{"compound": "amorphous SiO2 with 4.1 OH per nm²", "system": "etch step (*O)SiF3 + HF(g) + NH3(g) → *OH + NH3(g) + SiF4(g) (HF breaking the last Si-O back bond, with NH3 as the proton's relay; once the site has reacted with 2 HF), at a site where one Si atom starts bonded to F at 1.56, F at 1.57, F at 1.57, O at 1.60 Å, 1.45 nm² cell", "method": "transition-state theory on RPBE//r2SCAN+rVV10", "remark": "r2SCAN+rVV10 missed its lab check on barriers; one patch of a glass that a learned potential made; one site of one small amorphous model; the products lie above the transition state; the surface is metastable, as it has a lower form", "log10 of the rate constant of crossing the barrier in s⁻¹ (from an intermediate, 25 °C)": 10.3, "log10 of the rate constant of crossing the barrier in s⁻¹ (from an intermediate, 250 °C)": 11.7}
{"compound": "Cl-terminated Si(100)-(2×1), one Cl per dimer atom", "system": "etch step (*Ge)2(*SiCl)SiCl → the surface without it + SiCl2(g) (SiCl2 leaving, with its neighbour's Cl; Ge in place of two of the site's Si neighbours), 1.18 nm² cell", "method": "transition-state theory on rev-vdW-DF2//r2SCAN+rVV10", "remark": "r2SCAN+rVV10 missed its lab check on barriers; for the first to leave a perfect terrace; the products lie above the transition state; the saddle may be that of another motion", "log10 of the rate constant of crossing the barrier in s⁻¹ (25 °C)": -51.6, "log10 of the rate constant of crossing the barrier in s⁻¹ (250 °C)": -22.9, "log10 of the rate constant of crossing the barrier in s⁻¹ (600 °C)": -7.6}
{"compound": "otherwise H-terminated Si(110)", "system": "reaction GeH3* + H* → GeH2* + H2(g) (elimination from an adsorbed fragment; the group's H leaves with the other site's H) at two bonded surface atoms (Ge-GeH3 and Ge-H), 1.25 nm² cell", "method": "transition-state theory on HSE06-D3(BJ)//r2SCAN+rVV10 with a ωB97M-V cluster correction", "remark": "not checked against measurements; may be too high, as the path was followed without spin", "log10 of the rate constant of crossing the barrier in s⁻¹ (400 °C)": -3.7, "log10 of the rate constant of crossing the barrier in s⁻¹ (600 °C)": 0.2, "log10 of the rate constant of crossing the barrier in s⁻¹ (800 °C)": 2.6, "log10 of the rate constant of crossing the barrier in s⁻¹ (1000 °C)": 4.3}
{"compound": "H-terminated GaN(0001)-(2×2) with N adatoms", "system": "reaction CH3(g) + H* → CH4(g) (abstraction by a radical) at a surface N adatom, 1.05 nm² cell", "method": "transition-state theory on ωB97M-V//r2SCAN+rVV10", "remark": "r2SCAN+rVV10 missed its lab check on barriers; a higher saddle may lie on the way; an electron probably moves on adsorption; the barrier may be largely the molecule's release from another site; the surface has already gained unpaired spins", "log10 of the rate constant of crossing the barrier in s⁻¹ (from the adsorbed state, 700 °C)": 5.7, "log10 of the rate constant of crossing the barrier in s⁻¹ (from the adsorbed state, 900 °C)": 7.1, "log10 of the rate constant of crossing the barrier in s⁻¹ (from the adsorbed state, 1100 °C)": 8.0}
{"compound": "otherwise H-passivated Ge(001)-2×1 surface", "system": "reaction SnH3* → SnH* + H2(g) (elimination from an adsorbed fragment; the group's H leaves with one of its own H atoms) at the two atoms of one dimer (Ge-SnH3 and Ge-H), 2.56 nm² cell", "method": "transition-state theory on RPBE//r2SCAN+rVV10", "remark": "not checked against measurements; a higher saddle may lie on the way; a lower path may exist; the surface rearranged as it relaxed", "log10 of the rate constant of crossing the barrier in s⁻¹ (300 °C)": 2.3, "log10 of the rate constant of crossing the barrier in s⁻¹ (400 °C)": 3.9, "log10 of the rate constant of crossing the barrier in s⁻¹ (500 °C)": 5.0}
{"compound": "stepped H-terminated 4H-SiC(0001) surface with bilayer-high steps", "system": "reaction H* + H* → H2(g) (recombinative desorption) at an atom of a step's edge and a top atom bonded to it (C-H and Si-H), 2.62 nm² cell", "method": "transition-state theory on HSE06-D3(BJ)//r2SCAN+rVV10", "remark": "r2SCAN+rVV10 missed its lab check on barriers", "log10 of the rate constant of crossing the barrier in s⁻¹ (1100 °C)": 1.2, "log10 of the rate constant of crossing the barrier in s⁻¹ (1350 °C)": 3.1, "log10 of the rate constant of crossing the barrier in s⁻¹ (1600 °C)": 4.5}
{"compound": "surface-fluorinated monoclinic HfO2(-111) (F coverage: 18.3 atoms/nm²)", "system": "etch step *HfF4 + *O + HF(g) + HF(g) → *HfF4-F + *O-H + HF(g) (HF splitting its H-F bond over HfF4 and O, with a second HF as the proton's relay), at a site where one Hf atom starts bonded to O at 1.96, O at 1.98, O at 2.22, F at 2.01, F at 2.05, F at 2.14, F at 2.34 Å, 1.31 nm² cell", "method": "transition-state theory on HSE06-D3(BJ)//r2SCAN+rVV10", "remark": "not checked against measurements; the products lie above the transition state; the surface is metastable, as it has a lower form", "log10 of the rate constant of crossing the barrier in s⁻¹ (from the adsorbed state, 25 °C)": -10.6, "log10 of the rate constant of crossing the barrier in s⁻¹ (from the adsorbed state, 250 °C)": -0.8, "log10 of the rate constant of crossing the barrier in s⁻¹ (from the adsorbed state, 600 °C)": 4.4}
{"compound": "Ir(111) with a terrace Br density of 1.0 per nm²", "system": "etch step *Ir + *Br → IrBr(g) (the Ir is an adatom, and takes Br from the terrace), 1.02 nm² cell", "method": "transition-state theory on r2SCAN+rVV10", "remark": "not checked against measurements; the products lie above the transition state", "log10 of the rate constant of crossing the barrier in s⁻¹ (25 °C)": 9.8, "log10 of the rate constant of crossing the barrier in s⁻¹ (250 °C)": 11.0, "log10 of the rate constant of crossing the barrier in s⁻¹ (600 °C)": 11.6}